Simulation summary

PW91 run on zinc blende TaC, pressurized to 3 GPa finished: electronic density of states near the Fermi level (within about 0.2 eV) = 0.355 states/eV per atom, average electron speed at the Fermi level = 7.004 10⁵ m/s
PBE+D3(BJ) run on SnMoSe2Te2 (space group P3m1, No. 156) finished: electronic density of states near the Fermi level (within about 0.2 eV) = 0.320 states/eV per atom
PBE+rVV10L run on NiAs-type MoN (space group P63/mmc, No. 194) finished: electronic density of states near the Fermi level (within about 0.2 eV) = 0.483 states/eV per atom, average electron speed at the Fermi level = 6.899 10⁵ m/s
DFT (PBEsol) run on NbW2Mo2 (space group Fmmm), +2% biaxial strain in the (100) plane finished: electronic density of states near the Fermi level (within about 0.2 eV) = 0.500 states/eV per atom, strain energy = 19.31 meV/atom, average in-plane stress (tensile positive) = 9.773 GPa
DFT (PBEsol) run on FeCuSi2 (space group Pmn21, No. 31) finished: electronic density of states near the Fermi level (within about 0.2 eV) = 0.309 states/eV per atom, spin polarization near the Fermi level = 24.67 %, maximum atom-resolved spin moment = 0.951 μ_B
DFT-LDA run on Sn2HF (space group P-4m2, No. 115), pressurized to 6 GPa finished: electronic density of states near the Fermi level (within about 0.2 eV) = 0.324 states/eV per atom
PBE+D3(BJ) run on Sn5Bi3 (space group R3m, No. 160) finished: electronic density of states near the Fermi level (within about 0.2 eV) = 0.510 states/eV per atom
DFT (PBEsol) run on half-Heusler ErNiSb (space group F-43m), -0.75% biaxial strain in the (001) plane (remark: doubtful) finished: electronic density of states near the Fermi level (within about 0.2 eV) = 2.614 states/eV per atom, strain energy = 1.474 meV/atom
DFT (PBEsol) run on Sr2TaSnO6 (space group P4/mmm) finished: electronic density of states near the Fermi level (within about 0.2 eV) = 0.221 states/eV per atom
DFT (PBE) run on PtAuZn2Ge2 (space group R3m) finished: electronic density of states near the Fermi level (within about 0.2 eV) = 0.348 states/eV per atom
DFT (PBEsol) run on ordered CoSi0.25Ge0.75 (space group Pm, No. 6), at the lattice parameters of Pt4SiGe3 finished: electronic density of states near the Fermi level (within about 0.2 eV) = 0.856 states/eV per atom
r2SCAN meta-GGA run on Co2FeIn (space group P4/mmm, No. 123) (remark: doubtful) finished: electronic density of states near the Fermi level (within about 0.2 eV) = 0.410 states/eV per atom, spin polarization near the Fermi level = -15.54 %
RPBE run on SrPd2As2 (space group I4/mmm, No. 139) finished: electronic density of states near the Fermi level (within about 0.2 eV) = 0.424 states/eV per atom
r2SCAN meta-GGA run on Mo (space group Fm-3m, No. 225) finished: electronic density of states near the Fermi level (within about 0.2 eV) = 1.161 states/eV per atom, average electron speed at the Fermi level = 5.641 10⁵ m/s
r2SCAN meta-GGA run on ZrNbN2 (space group Pmm2), on the lattice of TaNbN2 finished: electronic density of states near the Fermi level (within about 0.2 eV) = 0.456 states/eV per atom, average electron speed at the Fermi level = 3.772 10⁵ m/s
r2SCAN meta-GGA run on NaGe2 (space group P-3m1, No. 164) finished: electronic density of states near the Fermi level (within about 0.2 eV) = 0.415 states/eV per atom, average electron speed at the Fermi level = 5.130 10⁵ m/s
r2SCAN meta-GGA run on NbWAs2P2 (space group Cm, No. 8), uniaxial strain ε = -1.5% along [001] finished: electronic density of states near the Fermi level (within about 0.2 eV) = 0.423 states/eV per atom, strain energy = 2.591 meV/atom, uniaxial tensile stress (negative in compression) = -3.320 GPa
rSCAN run on NbSe2, sheet finished: electronic density of states near the Fermi level (within about 0.2 eV) = 0.854 states/eV per atom
RPBE run on Nb2WCN2 (space group P3m1, No. 156) finished: electronic density of states near the Fermi level (within about 0.2 eV) = 0.188 states/eV per atom
DFT-LDA run on Fe3Ni (space group Fm-3m, No. 225), pressurized to 12 GPa finished: electronic density of states near the Fermi level (within about 0.2 eV) = 1.348 states/eV per atom, average electron speed at the Fermi level = 1.804 10⁵ m/s, spin polarization near the Fermi level = -53.02 %, maximum atom-resolved spin moment = 2.514 μ_B
DFT (PBE) run on C15 NaPt2 (space group Fd-3m) (remark: doubtful) finished: electronic density of states near the Fermi level (within about 0.2 eV) = 0.406 states/eV per atom
r2SCAN meta-GGA run on Ni2NH (space group P-4m2), at 16 GPa (remark: doubtful) finished: electronic density of states near the Fermi level (within about 0.2 eV) = 0.157 states/eV per atom
PW91 run on SnP (space group Fm-3m, No. 225), at the lattice parameters of SnAs finished: electronic density of states near the Fermi level (within about 0.2 eV) = 0.371 states/eV per atom, average electron speed at the Fermi level = 12.54 10⁵ m/s
DFT (PBEsol) run on Pt3Pb2TeS (space group R3m, No. 160), +1.5% biaxial strain in (0001), no Poisson relaxation (remark: doubtful) finished: electronic density of states near the Fermi level (within about 0.2 eV) = 0.269 states/eV per atom
DFT (PBEsol) run on K2NiF4-type Sr2VO4 finished: electronic density of states near the Fermi level (within about 0.2 eV) = 0.334 states/eV per atom, spin polarization near the Fermi level = 83.35 %, maximum atom-resolved spin moment = 0.708 μ_B
DFT (PBE) run on AuZn3 (space group Pm-3m, No. 221) finished: electronic density of states near the Fermi level (within about 0.2 eV) = 0.263 states/eV per atom, average electron speed at the Fermi level = 13.07 10⁵ m/s
MS2 run on Sr2TiNbO6 (space group P4/mmm, No. 123) finished: electronic density of states near the Fermi level (within about 0.2 eV) = 0.201 states/eV per atom
DFT (PBEsol) run on ScTaO2 (space group Pnnm, No. 58), -0.5% (100) biaxial strain finished: electronic density of states near the Fermi level (within about 0.2 eV) = 0.304 states/eV per atom, strain energy = 1.055 meV/atom, average in-plane stress (tensile positive) = -2.684 GPa
DFT (PBE) run on Ag2InN2I (space group I-4m2) finished: electronic density of states near the Fermi level (within about 0.2 eV) = 0.319 states/eV per atom
DFT-LDA run on HFeO2 (space group Pmn21, No. 31) finished: electronic density of states near the Fermi level (within about 0.2 eV) = 0.504 states/eV per atom, spin polarization near the Fermi level = -99.35 %, maximum atom-resolved spin moment = 0.908 μ_B [experimental value: HFeO2 (goethite, Pnma): ordered moment = 3.8 μB (for Fe)]
DFT-LDA run on CoCu (space group P-6m2, No. 187) finished: electronic density of states near the Fermi level (within about 0.2 eV) = 1.186 states/eV per atom, average electron speed at the Fermi level = 2.818 10⁵ m/s, spin polarization near the Fermi level = -67.14 %, maximum atom-resolved spin moment = 1.488 μ_B
rSCAN run on InHF (space group F-43m) finished: electronic density of states near the Fermi level (within about 0.2 eV) = 0.550 states/eV per atom, average electron speed at the Fermi level = 3.308 10⁵ m/s